Relaxed structures from a DFT study of an ordered monolayer of the phosphonic acid C6H2F5O3P (R-PO(OH)2 → RPO3H* + ½ H2, R = pentafluorophenyl) on bare RuAl(110)

They can include metastable forms, forms that only their symmetry keeps from distorting, and reference structures, such as a clean host or a free molecule. Many lattices were held, and may come from another functional. Learned potentials proposed many of the starting structures, and made any amorphous part.

A slab (16 Al, 12 C, 10 F, 2 H, 6 O, 2 P and 16 Ru atoms), relaxed in rev-vdW-DF2 with the first 16 atoms held:
64
Lattice="5.9535 0 0 0 8.4196 0 0 0 36" pbc="T T F"
Al 1.488 0 1
Al 4.465 0 1
Ru 0 2.105 1
Ru 2.977 2.105 1
Al 1.488 4.21 1
Al 4.465 4.21 1
Ru 0 6.315 1
Ru 2.977 6.315 1
Ru 0 0 3.105
Ru 2.977 0 3.105
Al 1.488 2.105 3.105
Al 4.465 2.105 3.105
Ru 0 4.21 3.105
Ru 2.977 4.21 3.105
Al 1.488 6.315 3.105
Al 4.465 6.315 3.105
Al 1.508 4.203 5.15
Al 4.485 8.413 5.149
Ru 2.974 2.088 5.242
Al 4.443 4.202 5.166
Ru 5.951 6.297 5.244
Al 1.466 8.411 5.164
Ru 0.003 2.11 5.263
Ru 2.98 6.319 5.264
Ru 2.994 0.04 7.172
Ru 5.928 -0.001 7.247
Ru 2.949 4.213 7.248
Ru 0.018 4.253 7.172
Al 1.501 2.111 7.503
Al 4.461 2.15 7.472
Al 4.48 6.319 7.511
Al 1.488 6.359 7.482
O 1.306 2.126 9.463
O 4.672 2.187 9.527
O 4.308 6.313 9.474
O 1.721 6.416 9.546
O 5.876 8.416 9.637
O 2.88 4.208 9.655
H 0.684 7.79 9.841
H 3.627 3.571 9.862
P 0.018 1.548 10.014
P 3.016 5.757 10.033
F 2.152 0.438 11.762
C 0.08 1.618 11.82
C 3.047 5.819 11.84
F 0.954 4.67 11.906
F 5.143 6.984 12.013
F 3.951 2.788 12.106
C 1.183 1.061 12.479
C 5.057 2.204 12.632
C 1.979 5.266 12.561
C 4.073 6.401 12.595
C 1.322 1.09 13.861
C 1.923 5.29 13.949
C 5.173 2.248 14.019
C 4.035 6.441 13.987
F 2.4 0.532 14.455
C 0.333 1.689 14.64
F 0.878 4.738 14.605
C 2.96 5.88 14.671
F 5.026 7.054 14.672
F 4.226 2.859 14.76
F 0.458 1.731 15.974
F 2.916 5.918 16.01

A slab (16 Al, 12 C, 10 F, 2 H, 6 O, 2 P and 16 Ru atoms), relaxed in rev-vdW-DF2 with the first 16 atoms held:
64
Lattice="-8.9303 4.2098 0 -2.9768 -4.2098 0 0 0 36" pbc="T T F"
Ru -5.954 -2.105 1
Ru -2.977 -2.105 1
Al -10.419 0 1
Al -7.442 0 1
Al -4.465 0 1
Al -1.488 0 1
Ru -8.93 2.105 1
Ru -5.954 2.105 1
Al -4.465 -2.105 3.105
Al -1.488 -2.105 3.105
Ru -8.93 0 3.105
Ru -5.954 0 3.105
Ru -2.977 0 3.105
Ru 0 0 3.105
Al -7.442 2.105 3.105
Al -4.465 2.105 3.105
Al -4.441 -0.013 5.14
Ru -2.98 -2.129 5.244
Al -10.377 -0.003 5.163
Al -7.481 -0.009 5.156
Al -1.518 -0.006 5.152
Ru -5.96 -2.095 5.288
Ru -8.924 2.125 5.253
Ru -5.951 2.074 5.255
Ru -2.977 -4.177 7.166
Ru -3.002 -0.016 7.235
Ru -5.951 0.052 7.154
Ru -8.915 0.031 7.28
Al -7.457 -2.062 7.545
Al -4.455 -2.099 7.519
Al -1.496 -2.082 7.472
Al -7.428 2.151 7.496
O -4.61 -2.174 9.453
O -7.197 -2.089 9.464
O -10.256 2.246 9.577
O -7.668 2.261 9.58
O -3.066 -0.062 9.696
O -8.896 0.083 9.701
H -2.304 -0.706 9.866
H -9.652 -0.556 9.887
P -5.921 -2.722 9.998
P -8.958 1.622 10.092
F -5.926 -0.116 11.435
F -8.935 4.112 11.679
C -5.912 -2.478 11.793
C -8.948 1.737 11.899
C -5.919 -1.167 12.287
F -8.963 -0.626 12.326
F -2.911 -0.598 12.37
C -8.929 3.01 12.477
C -2.929 0.709 12.744
C -8.936 0.653 12.782
C -5.918 -0.889 13.649
C -8.902 3.211 13.851
F -5.922 0.393 14.088
C -2.934 0.961 14.113
C -8.903 0.824 14.164
F -2.931 -3.958 14.363
C -5.916 -1.934 14.572
C -8.885 2.108 14.704
F -8.886 -0.251 14.98
F -2.939 -0.063 14.994
F -5.922 -1.674 15.888
F -8.851 2.283 16.032

A slab (16 Al, 12 C, 10 F, 2 H, 6 O, 2 P and 16 Ru atoms), relaxed in rev-vdW-DF2 with the first 16 atoms held:
64
Lattice="-8.9303 4.2098 0 -2.9768 -4.2098 0 0 0 36" pbc="T T F"
Ru -5.954 -2.105 1
Ru -2.977 -2.105 1
Al -10.419 0 1
Al -7.442 0 1
Al -4.465 0 1
Al -1.488 0 1
Ru -8.93 2.105 1
Ru -5.954 2.105 1
Al -4.465 -2.105 3.105
Al -1.488 -2.105 3.105
Ru -8.93 0 3.105
Ru -5.954 0 3.105
Ru -2.977 0 3.105
Ru 0 0 3.105
Al -7.442 2.105 3.105
Al -4.465 2.105 3.105
Ru -5.941 -2.09 5.207
Al -10.413 -0.017 5.192
Al -7.448 0 5.207
Al -4.446 0 5.224
Al -1.508 0.009 5.213
Ru -8.967 2.098 5.238
Ru -5.953 2.092 5.195
Ru -2.952 -2.11 5.254
Al -7.433 -2.07 7.262
Al -4.443 -2.103 7.329
Ru -8.96 -0.052 7.328
Ru -11.889 0.001 7.278
Ru -5.943 0.015 7.346
Al -7.468 2.048 7.256
Ru -2.999 0.048 7.372
Al -1.492 -2.057 7.549
O -9.155 -0.396 9.518
O -5.854 0.198 9.487
O -10.261 1.946 9.544
O -11.748 -0.051 9.568
O -3.237 0.275 9.621
O -4.422 -1.904 9.949
H -9.154 3.277 9.86
H -5.22 -2.511 10.024
P -10.28 0.483 10.009
P -4.563 -0.313 10.103
F -7.392 2.248 11.733
F -6.954 -0.928 11.806
C -10.316 0.422 11.814
C -4.723 -0.061 11.898
F -1.358 -1.412 12.108
F -2.541 0.884 12.233
C -5.915 -0.444 12.529
C -7.364 3.392 12.463
C -10.337 1.553 12.634
C -3.71 0.419 12.734
C -7.402 3.279 13.847
C -6.084 -0.383 13.906
C -10.383 1.467 14.023
C -3.849 0.475 14.12
F -7.441 2.068 14.442
F -7.255 -0.759 14.469
C -10.398 0.218 14.636
C -5.042 0.07 14.712
F -1.456 -1.622 14.774
F -2.844 0.949 14.888
F -10.421 0.117 15.971
F -5.199 0.141 16.042

A slab (16 Al, 12 C, 10 F, 2 H, 6 O, 2 P and 16 Ru atoms), relaxed in rev-vdW-DF2 with the first 16 atoms held:
64
Lattice="-8.9303 4.2098 0 -2.9768 -4.2098 0 0 0 36" pbc="T T F"
Ru -5.954 -2.105 1
Ru -2.977 -2.105 1
Al -10.419 0 1
Al -7.442 0 1
Al -4.465 0 1
Al -1.488 0 1
Ru -8.93 2.105 1
Ru -5.954 2.105 1
Al -4.465 -2.105 3.105
Al -1.488 -2.105 3.105
Ru -8.93 0 3.105
Ru -5.954 0 3.105
Ru -2.977 0 3.105
Ru 0 0 3.105
Al -7.442 2.105 3.105
Al -4.465 2.105 3.105
Ru -5.944 -2.125 5.23
Al -10.401 -0.003 5.188
Al -7.433 0 5.223
Al -4.522 -0.006 5.18
Al -1.456 0.005 5.159
Ru -8.953 2.098 5.216
Ru -5.948 2.113 5.191
Ru -2.971 -2.09 5.325
Ru -2.993 -0.008 7.169
Al -7.444 2.112 7.239
Ru -11.865 0.022 7.253
Ru -8.931 0.001 7.336
Al -4.477 2.083 7.304
Ru -5.986 0.017 7.37
Al -4.548 -2.105 7.552
Al -10.341 2.171 7.55
O -1.822 -1.774 9.434
O -4.344 -2.304 9.45
O -8.919 -0.058 9.595
O -6.315 0.127 9.625
O -11.564 0.049 9.678
H -10.564 -0.122 9.756
O -4.441 2.085 9.881
P -2.962 -2.616 9.996
H -5.229 1.463 9.966
P -7.575 -0.555 10.133
C -3.034 -2.475 11.795
F -2.333 0.982 11.845
C -7.613 -0.375 11.943
F -9.676 2.421 11.992
F -6.908 3.087 11.999
F -5.316 0.315 12.146
C -4.212 -2.784 12.493
C -1.936 -2.073 12.566
C -8.782 -0.672 12.654
C -6.513 0.027 12.711
C -4.307 -2.662 13.876
C -2.009 -1.954 13.952
C -8.88 -0.545 14.035
C -6.581 0.157 14.097
F -5.461 -2.967 14.51
C -3.201 -2.243 14.613
F -10.033 -0.841 14.672
F -9.855 2.64 14.661
C -7.771 -0.121 14.765
F -5.494 0.55 14.796
F -3.278 -2.133 15.946
F -7.848 0.008 16.096

A slab (20 Al, 12 C, 10 F, 2 H, 6 O, 2 P and 20 Ru atoms), relaxed in rev-vdW-DF2 with the first 20 atoms held:
72
Lattice="-8.9303 8.4196 0 -2.9768 -4.2098 0 0 0 36" pbc="T T F"
Ru -2.977 -2.105 1
Al -4.465 0 1
Al -1.488 0 1
Ru -8.93 2.105 1
Ru -5.954 2.105 1
Ru -2.977 2.105 1
Al -10.419 4.21 1
Al -7.442 4.21 1
Al -4.465 4.21 1
Ru -8.93 6.315 1
Al -4.465 -2.105 3.105
Al -1.488 -2.105 3.105
Ru -5.954 0 3.105
Ru -2.977 0 3.105
Ru 0 0 3.105
Al -7.442 2.105 3.105
Al -4.465 2.105 3.105
Ru -8.93 4.21 3.105
Ru -5.954 4.21 3.105
Al -7.442 6.315 3.105
Al -4.443 0.014 5.145
Ru -2.986 -2.101 5.243
Al -1.48 -0.006 5.183
Ru -8.944 2.11 5.207
Ru -5.955 2.1 5.204
Al -10.407 4.214 5.207
Al -4.505 4.211 5.194
Ru -8.932 6.304 5.215
Ru -2.953 2.123 5.27
Al -7.447 4.207 5.253
Ru -5.924 0.002 7.179
Ru -3.006 -0.043 7.235
Ru -2.978 -4.199 7.271
Al -7.447 2.1 7.277
Al -4.5 2.148 7.34
Al -7.456 6.332 7.321
Ru -8.932 4.205 7.412
Ru -5.951 4.223 7.384
Al -10.408 6.321 7.354
Al -4.44 -2.141 7.553
O -4.13 1.338 9.037
O -4.849 -1.772 9.411
O -6.02 4.159 9.63
O -8.628 4.058 9.675
O -7.479 6.268 9.923
H -9.675 2.685 10.033
P -3.18 1.999 10.069
P -7.345 4.698 10.187
H -4.728 3.571 10.346
F -0.524 0.473 10.788
O -3.909 3.161 10.808
C -2.851 0.752 11.326
C -1.626 0.085 11.466
F -5.122 0.906 12.038
F -8.021 1.222 11.951
C -7.245 4.512 11.988
C -3.924 0.292 12.105
C -1.485 -1.001 12.327
F -9.492 3.719 12.268
F -9.221 6.81 12.472
C -6.061 4.863 12.647
C -8.289 4.044 12.793
C -3.808 -0.803 12.955
C -2.58 -1.456 13.057
F -4.861 -1.235 13.677
F -2.45 -2.522 13.867
C -5.882 4.693 14.014
C -8.149 3.894 14.17
F -7.693 0.817 14.603
C -6.937 4.203 14.783
F -9.181 3.443 14.914
F -6.79 4.041 16.106

A slab (20 Al, 12 C, 10 F, 2 H, 6 O, 2 P and 20 Ru atoms), relaxed in rev-vdW-DF2 with the first 20 atoms held:
72
Lattice="-8.9303 8.4196 0 -2.9768 -4.2098 0 0 0 36" pbc="T T F"
Ru -2.977 -2.105 1
Al -4.465 0 1
Al -1.488 0 1
Ru -8.93 2.105 1
Ru -5.954 2.105 1
Ru -2.977 2.105 1
Al -10.419 4.21 1
Al -7.442 4.21 1
Al -4.465 4.21 1
Ru -8.93 6.315 1
Al -4.465 -2.105 3.105
Al -1.488 -2.105 3.105
Ru -5.954 0 3.105
Ru -2.977 0 3.105
Ru 0 0 3.105
Al -7.442 2.105 3.105
Al -4.465 2.105 3.105
Ru -8.93 4.21 3.105
Ru -5.954 4.21 3.105
Al -7.442 6.315 3.105
Ru -2.994 -2.101 5.226
Al -7.425 0.004 5.154
Al -4.466 0.014 5.161
Al -1.482 -0.002 5.159
Ru -5.951 2.117 5.239
Al -10.404 4.217 5.19
Al -7.478 4.201 5.183
Ru -8.918 6.32 5.216
Ru -8.94 2.09 5.251
Ru -2.966 2.11 5.28
Ru -5.938 0.019 7.232
Ru -2.959 -0.047 7.21
Ru -0.022 -0.022 7.237
Ru -5.942 4.216 7.187
Ru -8.941 4.229 7.316
Al -10.425 6.289 7.326
Al -4.441 -2.132 7.545
Al -7.428 2.122 7.458
Al -4.483 2.103 7.473
Al -7.454 6.319 7.484
O -4.365 2.199 9.399
O -4.755 -2.182 9.46
O -7.591 1.998 9.572
O -7.198 6.216 9.634
O -5.854 0.038 9.717
O -8.935 4.184 9.701
H -6.607 0.694 9.871
H -8.166 4.808 9.893
P -3.048 2.691 9.983
P -8.874 2.632 10.115
F -3.011 0.063 11.38
C -3.117 2.414 11.769
F -6.551 3.446 11.822
C -8.795 2.63 11.922
C -3.089 1.097 12.245
F -8.075 6.085 12.243
F -6.24 0.523 12.362
C -7.614 3.032 12.559
C -6.201 -0.786 12.727
C -6.884 6.471 12.754
C -3.152 0.801 13.603
C -7.474 3.035 13.94
F -3.121 -0.48 14.03
C -6.272 -1.053 14.09
C -9.747 2.263 14.143
C -3.262 1.836 14.533
F -6.311 3.412 14.513
C -8.547 2.646 14.741
F -7.811 6.091 14.911
F -6.369 -0.04 14.977
F -3.339 1.561 15.843
F -8.426 2.647 16.074

A slab (20 Al, 12 C, 10 F, 2 H, 6 O, 2 P and 20 Ru atoms), relaxed in rev-vdW-DF2 with the first 20 atoms held:
72
Lattice="-8.9303 8.4196 0 -2.9768 -4.2098 0 0 0 36" pbc="T T F"
Ru -2.977 -2.105 1
Al -4.465 0 1
Al -1.488 0 1
Ru -8.93 2.105 1
Ru -5.954 2.105 1
Ru -2.977 2.105 1
Al -10.419 4.21 1
Al -7.442 4.21 1
Al -4.465 4.21 1
Ru -8.93 6.315 1
Al -4.465 -2.105 3.105
Al -1.488 -2.105 3.105
Ru -5.954 0 3.105
Ru -2.977 0 3.105
Ru 0 0 3.105
Al -7.442 2.105 3.105
Al -4.465 2.105 3.105
Ru -8.93 4.21 3.105
Ru -5.954 4.21 3.105
Al -7.442 6.315 3.105
Al -7.461 4.182 5.132
Ru -2.998 -2.1 5.237
Al -7.4 -0.014 5.18
Al -4.477 0.004 5.224
Al -1.494 -0.017 5.198
Ru -5.962 2.105 5.203
Ru -2.946 2.093 5.223
Al -10.425 4.216 5.176
Ru -8.91 6.307 5.236
Ru -8.953 2.076 5.285
Ru -8.884 4.299 7.213
Ru -5.978 4.256 7.167
Al -1.487 -2.088 7.346
Ru -3.001 -0.025 7.319
Al -4.461 2.134 7.256
Ru -11.888 4.22 7.258
Ru -5.966 0.019 7.364
Al -7.395 2.112 7.381
Al -4.501 -2.154 7.532
Al -7.446 6.391 7.616
O -7.645 2.764 9.146
O -7.087 6.203 9.517
O -4.626 -2.057 9.619
O -3.209 -0.011 9.619
O -5.824 0.233 9.66
H -2.816 0.863 9.923
P -4.632 -0.607 10.101
P -8.699 2.254 10.147
H -7.27 0.648 10.484
F -10.926 4.421 10.508
O -8.146 0.972 10.874
C -9.827 4.578 11.277
C -8.841 3.583 11.367
F -4.429 1.851 11.693
F -1.738 -1.688 11.842
C -4.564 -0.515 11.901
C -9.724 5.777 11.977
C -7.775 3.834 12.243
F -1.582 1.329 12.292
F -6.783 2.932 12.381
C -4.533 0.755 12.489
C -4.557 -1.613 12.766
C -8.641 5.998 12.824
C -7.666 5.014 12.973
F -8.542 7.158 13.5
F -6.621 5.221 13.799
C -4.555 0.944 13.865
C -4.552 -1.454 14.149
F -4.537 2.183 14.395
C -4.564 -0.173 14.701
F -4.558 -2.532 14.959
F -4.575 -0.015 16.032

A slab (20 Al, 12 C, 10 F, 2 H, 6 O, 2 P and 20 Ru atoms), relaxed in rev-vdW-DF2 with the first 20 atoms held:
72
Lattice="-8.9303 8.4196 0 -2.9768 -4.2098 0 0 0 36" pbc="T T F"
Ru -2.977 -2.105 1
Al -4.465 0 1
Al -1.488 0 1
Ru -8.93 2.105 1
Ru -5.954 2.105 1
Ru -2.977 2.105 1
Al -10.419 4.21 1
Al -7.442 4.21 1
Al -4.465 4.21 1
Ru -8.93 6.315 1
Al -4.465 -2.105 3.105
Al -1.488 -2.105 3.105
Ru -5.954 0 3.105
Ru -2.977 0 3.105
Ru 0 0 3.105
Al -7.442 2.105 3.105
Al -4.465 2.105 3.105
Ru -8.93 4.21 3.105
Ru -5.954 4.21 3.105
Al -7.442 6.315 3.105
Ru -2.99 -2.119 5.249
Al -4.48 -0.005 5.184
Al -1.503 -0.014 5.173
Ru -8.912 2.107 5.209
Ru -5.949 2.116 5.208
Ru -2.985 2.09 5.226
Al -10.387 4.208 5.211
Al -4.477 4.207 5.209
Ru -8.923 6.322 5.211
Al -7.427 4.221 5.252
Ru -0.038 0.003 7.227
Ru -5.961 -0.011 7.279
Ru -2.997 0.008 7.256
Al -7.413 2.103 7.283
Al -4.487 2.103 7.35
Al -10.373 6.29 7.33
Al -7.433 6.354 7.277
Al -4.523 -2.092 7.41
Ru -8.902 4.211 7.385
Ru -5.939 4.235 7.442
O -3.893 -2.931 9.086
O -1.932 -1.367 9.058
O -8.829 4.226 9.6
O -6.222 4.418 9.693
P -2.82 -2.252 9.963
H -8.133 1.622 10.164
O -7.337 2.227 10.251
P -7.501 3.802 10.252
H -10.076 4.753 10.32
F -2.902 2.309 10.596
O -10.897 5.171 10.796
C -3.647 -1.236 11.196
F -7.608 6.582 11.186
C -5.037 -1.173 11.363
F -1.523 -0.463 11.951
C -7.665 4.341 11.977
C -2.87 -0.464 12.069
C -7.749 5.717 12.22
C -5.626 -0.393 12.356
F -6.963 -0.416 12.52
F -7.795 2.157 12.955
C -3.435 0.325 13.064
C -7.811 3.503 13.087
C -4.823 0.362 13.209
C -7.966 6.247 13.485
F -11.003 3.371 13.678
F -2.654 1.059 13.885
F -5.372 1.106 14.181
C -8.02 4.005 14.371
C -8.098 5.381 14.572
F -8.184 3.163 15.41
F -8.305 5.875 15.802

A slab (12 Al, 6 C, 5 F, 1 H, 3 O, 1 P and 12 Ru atoms), relaxed in rev-vdW-DF2 with the first 12 atoms held:
40
Lattice="-5.9535 4.2098 0 -2.9768 -4.2098 0 0 0 36" pbc="T T F"
Ru -2.977 -2.105 1
Al -7.442 0 1
Al -4.465 0 1
Al -1.488 0 1
Ru -5.954 2.105 1
Ru -2.977 2.105 1
Al -4.465 -2.105 3.105
Al -1.488 -2.105 3.105
Ru -5.954 0 3.105
Ru -2.977 0 3.105
Ru 0 0 3.105
Al -4.465 2.105 3.105
Al -1.486 0.001 5.141
Al -7.421 -0.002 5.166
Al -4.489 0 5.173
Ru -5.965 2.114 5.222
Ru -2.966 2.093 5.225
Ru -2.975 -2.102 5.302
Ru -2.966 0.02 7.199
Ru -5.953 4.197 7.196
Ru -5.967 -0.013 7.277
Al -4.474 2.088 7.332
Al -4.487 -2.092 7.546
Al -7.396 2.109 7.534
O -4.164 -2.404 9.425
O -1.665 -1.842 9.445
F -6.5 -0.025 10.106
P -2.906 -2.185 10.265
C -7.535 -0.374 10.911
F -3.576 1.678 11.019
H -3.456 -0.225 11.096
C -8.553 0.532 11.244
O -3.167 -1.114 11.402
C -4.53 2.548 11.429
C -0.525 0.116 12.233
C -5.459 2.156 12.385
F -1.513 0.939 12.641
C -6.424 3.062 12.819
F -5.413 0.91 12.895
F -1.351 -1.512 13.768

A slab (12 Al, 6 C, 5 F, 1 H, 3 O, 1 P and 12 Ru atoms), relaxed in rev-vdW-DF2 with the first 12 atoms held:
40
Lattice="-5.9535 4.2098 0 -2.9768 -4.2098 0 0 0 36" pbc="T T F"
Ru -2.977 -2.105 1
Al -7.442 0 1
Al -4.465 0 1
Al -1.488 0 1
Ru -5.954 2.105 1
Ru -2.977 2.105 1
Al -4.465 -2.105 3.105
Al -1.488 -2.105 3.105
Ru -5.954 0 3.105
Ru -2.977 0 3.105
Ru 0 0 3.105
Al -4.465 2.105 3.105
Al -1.498 -0.005 5.146
Ru -2.965 -2.115 5.221
Al -7.421 -0.003 5.186
Al -4.475 -0.008 5.179
Ru -2.99 2.099 5.221
Ru -5.953 2.107 5.283
Ru -2.946 0.035 7.228
Ru -0.051 0.019 7.207
Al -4.451 -2.069 7.324
Ru -5.933 -0.016 7.296
Al -1.541 -2.124 7.512
Al -4.452 2.122 7.504
O -7.305 2.174 9.457
O -4.721 2.22 9.573
O -5.909 0.023 9.718
H -6.69 -0.589 9.89
P -6.03 1.595 10.054
F -2.454 -3.3 11.74
C -6.162 1.717 11.853
F -3.907 2.468 12.194
C -7.377 1.394 12.474
C -5.123 2.141 12.69
C -7.571 1.518 13.845
C -5.29 2.267 14.067
F -2.801 -3.015 14.404
C -6.52 1.962 14.648
F -4.273 2.701 14.839
F -6.689 2.085 15.972

A slab (12 Al, 6 C, 5 F, 1 H, 3 O, 1 P and 12 Ru atoms), relaxed in rev-vdW-DF2 with the first 12 atoms held:
40
Lattice="-5.9535 4.2098 0 -2.9768 -4.2098 0 0 0 36" pbc="T T F"
Ru -2.977 -2.105 1
Al -7.442 0 1
Al -4.465 0 1
Al -1.488 0 1
Ru -5.954 2.105 1
Ru -2.977 2.105 1
Al -4.465 -2.105 3.105
Al -1.488 -2.105 3.105
Ru -5.954 0 3.105
Ru -2.977 0 3.105
Ru 0 0 3.105
Al -4.465 2.105 3.105
Ru -2.982 -2.095 5.23
Al -7.47 -0.005 5.172
Al -4.453 -0.006 5.152
Al -1.477 -0.004 5.187
Ru -5.949 2.086 5.222
Ru -5.95 -2.1 5.276
Ru -5.964 0.028 7.2
Ru -3.01 -0.017 7.243
Ru -5.948 4.187 7.286
Al -1.508 -2.091 7.354
Al -4.419 -2.112 7.484
Al -4.476 2.141 7.461
O -3.955 1.248 9.128
O -4.615 -1.946 9.397
H -2.006 -0.54 9.981
P -2.759 1.477 10.077
O -2.257 0.11 10.69
F -5.661 2.134 11.055
C -6.295 -1.817 11.524
C -4.665 2.68 11.789
F -4.035 -1.549 12.231
C -5.341 -1.254 12.384
C -5.044 3.52 12.836
F -0.391 -0.457 13.089
C -5.695 -0.388 13.414
C -7.042 -0.103 13.637
F -4.752 0.172 14.2
F -7.395 0.718 14.638

A slab (12 Al, 6 C, 5 F, 1 H, 3 O, 1 P and 12 Ru atoms), relaxed in rev-vdW-DF2 with the first 12 atoms held:
40
Lattice="-5.9535 4.2098 0 -2.9768 -4.2098 0 0 0 36" pbc="T T F"
Ru -2.977 -2.105 1
Al -7.442 0 1
Al -4.465 0 1
Al -1.488 0 1
Ru -5.954 2.105 1
Ru -2.977 2.105 1
Al -4.465 -2.105 3.105
Al -1.488 -2.105 3.105
Ru -5.954 0 3.105
Ru -2.977 0 3.105
Ru 0 0 3.105
Al -4.465 2.105 3.105
Ru -5.955 -2.101 5.208
Ru -2.978 -2.108 5.207
Al -7.463 -0.001 5.194
Al -4.438 0.001 5.2
Ru -5.951 2.105 5.21
Al -1.493 -0.002 5.271
Ru -5.953 0.008 7.249
Al -4.479 -2.108 7.283
Al -1.487 -2.101 7.282
Al -4.459 2.102 7.319
Ru -8.909 0.005 7.426
Ru -2.997 -0.014 7.44
O -0.157 0.045 9.547
O -2.767 -0.145 9.644
O -4.644 -2.145 10.091
H -3.85 -1.533 10.102
P -1.473 0.488 10.173
F -7.297 1.957 11.25
C -1.324 0.035 11.921
C -1.215 -1.326 12.23
F -4.242 -1.939 12.794
C -4.179 -3.279 12.988
C -6.945 2.425 13.522
F -6.854 1.103 13.777
C -0.976 0.498 14.293
C -0.871 -0.865 14.563
F -3.803 -2.819 15.292
F -6.602 2.918 15.815
